Simulation summary

Zn(BF4)2 (C2/c)
functional: HSE06
ε<sub>∞</sub>: 1.87
refraction index: 1.37
double refraction: 0.040
sub-gap reflectivity R: 0.024
electronic contribution to the polarizability: 6.72 Å³ per formula unit

CaIn<sub>2</sub>SnO<sub>6</sub> (R3)
functional: r²SCAN
ordinary refractive index: 2.030
index of refraction for c-polarized light: 1.983

AgHgSbSe<sub>2</sub> (P2<sub>1</sub>/m), negative charge carriers (e⁻)
functional: r2SCAN + spin-orbit coupling
remark: The undoped crystal's own electrons and holes change the coefficient by 10 μV/K or more up to 10¹⁸ per cm³ at 300 K, up to 10¹⁹ at 600 K and up to 10²⁰ at 900 K, and the second set's often at heavier doping and lower temperature too. Those values hang on the gap, and on giving electrons and holes the same relaxation time. r2SCAN usually makes a gap too narrow. HSE06 gives these bands a gap of 0.33 eV
Seebeck coefficient at 900 K and a carrier concentration of 1e+18 cm⁻³: -77 μV K⁻¹
Seebeck coefficient at 900 K and a carrier concentration of 1e+19 cm⁻³: -111 μV K⁻¹
Seebeck coefficient at 900 K and a carrier concentration of 1e+20 cm⁻³: -254 μV K⁻¹
Seebeck coefficient at 900 K and a carrier concentration of 1e+21 cm⁻³: -125 μV K⁻¹

CaNi2O4 (P2/c)
functional: HSE06
ε<sub>∞</sub>: 5.24
refraction index: 2.29
double refraction: 0.584
sub-gap reflectivity R: 0.154
electronic contribution to the polarizability: 10.9 Å³ per formula unit

Li2RuF6 (P42/mnm, no. 136)
functional: r2SCAN and HSE06
highest longitudinal-optic (LO) polar mode frequency: 674 cm⁻¹

BaSnV2O8 (C2/m)
functional: r²SCAN
position of the strongest infrared absorption band: 751 cm⁻¹
I<sub>IR</sub> of the strongest band: 3257 km/mol
total infrared absorption intensity: 9920 km/mol
highest longitudinal-optic (LO) polar mode frequency: 993 cm⁻¹

CsErP2O7 (P21/c)
functional: r²SCAN
frequency of the highest phonon mode: 1233 cm⁻¹
highest LO phonon frequency at Γ: 1233 cm⁻¹
phonon band center: 457 cm⁻¹
Debye temperature θ<sub>D</sub> from the average phonon frequency: 876 K
largest phonon band gap: 158 cm⁻¹
zero-point energy correction: 84.9 meV per atom

LaF3 (P-3c1)
functional: r²SCAN
percent expansion of the a axis for 1% volume expansion: 0.34
linear strain along c (%) per 1% increase in volume: 0.31

BaCaMgSbP (Cmc21), holes
functional: r2SCAN + spin-orbit coupling
remark: The undoped crystal's own electrons and holes change the coefficient by 10 μV/K or more up to 10¹⁸ per cm³ at 900 K, and the second set's often at heavier doping and lower temperature too. Those values hang on the gap, and on giving electrons and holes the same relaxation time. r2SCAN usually makes a gap too narrow. HSE06 gives these bands a gap of 1.19 eV
peak relaxation-time-normalized power factor at room temperature: 7.0 ×10¹⁰ W/(m K² s)
peak relaxation-time-normalized power factor at 600 K: 16 ×10¹⁰ W/(m K² s)
peak relaxation-time-normalized power factor at 900 K: 27 ×10¹⁰ W/(m K² s)

BiN<sub>2</sub>F<sub>3</sub> (P2<sub>1</sub>/m), negative charge carriers (e⁻)
functional: HSE06 + spin-orbit coupling
Seebeck coefficient at 900 K and a carrier concentration of 1e+18 cm⁻³: -773 μV K⁻¹
Seebeck coefficient at 900 K and a carrier concentration of 1e+19 cm⁻³: -575 μV K⁻¹
Seebeck coefficient at 900 K and a carrier concentration of 1e+20 cm⁻³: -376 μV K⁻¹
Seebeck coefficient at 900 K and a carrier concentration of 1e+21 cm⁻³: -175 μV K⁻¹

Ca<sub>6</sub>CoN<sub>5</sub> (P6<sub>3</sub>/mcm)
functional: r²SCAN
isochoric specific heat capacity (298 K): 0.678 kJ/(kg K)

WSe<sub>2</sub> (P-6m2), negative charge carriers (e⁻)
functional: HSE06 + spin-orbit coupling
Seebeck coefficient at room temperature and a carrier concentration of 1e+18 cm⁻³: -501 μV K⁻¹
Seebeck coefficient at room temperature and a carrier concentration of 1e+19 cm⁻³: -305 μV K⁻¹
Seebeck coefficient at room temperature and a carrier concentration of 1e+20 cm⁻³: -137 μV K⁻¹
Seebeck coefficient at room temperature and a carrier concentration of 1e+21 cm⁻³: -68 μV K⁻¹